Computed values

The B_{Si}-B_{Si} associate in 4H-SiC [P6_3mc] (4H polytype, charge -1, spin 1/2, on the hexagonal site of Si and the hexagonal site of Si, about C1 symmetry, nucleus: B with 3 C at 1.65 to 1.66 Å, part of the defect, 2.5 Å from the atom with the most spin) was studied in r²SCAN on HSE06 geometries (remark: in a test radical the isotropic part was over 25% off the all-electron value), where its isotropic hyperfine parameter a for ¹¹B equals -4.59 MHz and its dipolar hyperfine coupling T of ¹¹B (A∥ = a_iso + 2T) equals 2.88 MHz.

The reaction NH2* + H2S → SH* + NH3 (surface group's replacement) on NH2/H-terminated GaN(10-10), with one NH2 per surface Ga and one H per surface N (0.99 nm² cell) was studied in r²SCAN+rVV10, where its zero-point vibrational energy (ZPVE) correction to the adsorption energy of the reactant before it reacts equals 0.06 eV and its zero-point vibrational energy (ZPVE) correction to the reaction energy between separated reactants and separated products equals 0.07 eV.

The W_{i} defect in Si2ON2 [Cmc2_1] was studied in HSE06 (remark: a lower state may be missing; a charge may not be stable; this method missed its lab check on levels), where its E_ZPL (electron capture, initial charge +1) equals 3.43 eV, its relaxation energy for electron capture in charge state +1 equals 1.37 eV, its average phonon energy ⟨ħω⟩ for electron trapping at a defect of charge +1 equals 55 meV, its Huang–Rhys factor (lower bound) for electron capture in the +1 charge state equals 25.0, its classical energy barrier to non-radiative electron capture by the defect in charge state +1 equals 0.77 eV and its emission peak energy for radiative electron capture in charge state +1 equals 2.06 eV.

Within r2SCAN, an O atom (neighbours Ga at 1.84 Å (which has 4 O), Ga at 1.84 Å (4 O), In at 2.50 Å (5 O); 2.35 Å from the defect) at interstitial H (charge -1; as H on metal; nearest metals In at 1.8 Å, In at 1.9 Å, Zn at 2.6 Å, Ga at 2.8 Å and In at 3.4 Å) in low-density a-InGaZnO4 model with ρ = 5.24 g·cm⁻³ (remark: not checked against measurements; a learned potential made the glass; usually not the lowest form at this charge; includes a lasting rearrangement of the glass; without the cell's charged background, about 0.2 eV higher per unit of positive charge; with the core hole its sign may differ) is found to have an O 1s binding energy shift in the initial-state approximation, relative to the O mean in the pristine film of -0.10 eV and an initial-state ΔBE(O 1s) vs. the same atom without the defect of -0.60 eV.

The O_{P} defect in cubic GaP (net spin 1 μB at charge 0 and 0 μB at charge -1) was studied in HSE06 + one-dimensional multiphonon theory (remark: one vibration describes it poorly; from an extrapolated curve; other routes probably dominate; such values missed their lab check badly, and real capture can be far faster), where its direct multiphonon hole capture cross-section at 300 K, charge state -1 equals 5.8e-16 cm², its direct multiphonon hole capture cross-section at 150 K, charge state -1 equals 1.4e-16 cm², its direct multiphonon hole capture cross-section at 450 K, charge state -1 equals 1.2e-15 cm², its hole capture coefficient C_p at 300 K by direct multiphonon capture, initial charge state -1 equals 8.3e-09 cm³/s and its apparent activation energy E_σ for hole capture at charge -1, from the cross-section near 300 K equals 0.05 eV.

Within r2SCAN, the Sn_{Si}-N_{i} associate in diamond cubic Si (in its lowest form at each charge) (remark: one charge would lose its carrier to a band) is found to have a trap level E_t − E_v (0/−1) of 0.80 eV, a pressure coefficient of ε(0/-1) − E_V of -18 meV/GPa and a pressure coefficient of the (0/-1) transition level relative to the conduction band, as depth below the CBM of 0 meV/GPa.

The reaction [C2H3O2]* + MoO2Cl2 → Cl* + [C2H3O2]MoO2Cl* at a full inhibitor layer of acetic acid (bound by AcOH + OH* → C2H3O2* + H2O; 4.1 per nm²), less one molecule per cell, on amorphous TiO2 with 4.1 OH per nm² (1.46 nm² cell, gas at 10 Pa) was studied in transition-state theory on ωB97M-V//r²SCAN+rVV10 (remark: not checked against measurements; from a constrained structure, not a true saddle; one patch of a glass that a learned potential made; with estimated vibrations), where its decadic logarithm of the rate coefficient in s⁻¹ for reaction out of the adsorbed state at 400 °C equals 7.7.

Within r2SCAN, a Zn atom (neighbours O at 1.84, 1.98 and 2.02 Å; nearest metal Ga at 2.76 Å; 1.71 Å from the defect) at an O vacancy (charge +1; the missing O was bonded to 1 Ga and 3 Zn; nearest metals Ga at 1.7 Å, Zn at 1.7 Å, Zn at 2.2 Å, Zn at 2.6 Å and Zn at 2.9 Å) in a-InGaZnO (In:Ga:Zn = 1:1:4) (remark: not checked against measurements; a learned potential made the glass; the isotropic part lacks core polarization; this form is never the stable one in HSE06) is found to have a ⁶⁷Zn isotropic hyperfine parameter A_iso of 2.0 MHz, a ⁶⁷Zn hyperfine principal value (smallest in magnitude) of -1.9 MHz, a zinc-67 principal hyperfine parameter A of intermediate magnitude of -9.5 MHz and a principal ⁶⁷Zn hyperfine coupling constant of largest magnitude of 17.4 MHz.

Within ωB97M-V//ωB97X-D3(BJ), gaseous tBuBr (name: tert-butyl bromide) is found to have a C 2p contribution to the orbital occupied by the extra electron in the fragmented anion of 60 %, a Br 4p contribution to the orbital occupied by the extra electron in the fragmented anion of 20 %, a H 1s contribution to the orbital occupied by the extra electron in the fragmented anion of 19 % and a √⟨r²⟩ for the orbital holding the added electron in the fragmented anion of 2.2 Å.

The Se_{Ge} defect in diamond-cubic Ge (net spin 0 μB at charge +2 and 1 μB at charge +1) was studied in r2SCAN (remark: such energies were too low in their lab check), where its vertical emission energy for radiative capture of an electron by the defect in charge state +2 equals 0.38 eV, its Franck-Condon photoionization energy for electron release from charge +1 equals 0.42 eV and its vertical valence-band-to-defect transition energy, initial charge +2 equals 0.06 eV.

Within scalar-relativistic r²SCAN, the isolated neutral Zr–Rh diatomic system (lowest electronic state found, spin-unrestricted) is found to have a net number of unpaired electrons at 0.8 Å of 1, a net number of unpaired electrons at 0.9 Å of 1, a net number of unpaired electrons at 1 Å of 1, a net number of unpaired electrons at 1.1 Å of 1, a net number of unpaired electrons at 1.2 Å of 1 and a net number of unpaired electrons at 1.3 Å of 1.

The reaction Cl* + H* → HCl(g) (recombinative desorption) at the two atoms of one dimer (Si-Cl and Si-H) on otherwise clean Si(001)-2×1, with one As atom in the nearest like top site that isn't bonded to the site (2.36 nm² cell) was studied in rev-vdW-DF2//r²SCAN+rVV10 (remark: not checked against measurements), where its reaction energy with products at infinite separation equals 2.69 eV, its ΔE_rxn (adsorbed products, before desorption) equals 2.47 eV and its energy cost of desorbing the gaseous product from the surface equals 0.22 eV.